DFT-LDA gives Sr2ScRuO6 (space group Fm-3m, No. 225) (remark: not the ground state; doubtful) a volume of 12.2 Å³/atom.
GGA-PBEsol gives KAgSnCl6 (space group P312, No. 149) a volume of 29.5 Å³/atom.